Crystal & Space group & Theory & Average DOS within approximately ±0.2 eV of the Fermi level [states/eV per atom] \\
\hline
Pd2GeSi & Pmn21 & PW91 & 0.245 \\